the reaction Al(N(CH3)2)2* → Al(N(CH3)2)* + N(CH3)2* on Al-terminated Al3Ti(110) was studied in rev-vdW-DF2 (remark: this method missed its lab check), where its activation barrier relative to the adsorbed reactant equals 1.16 eV.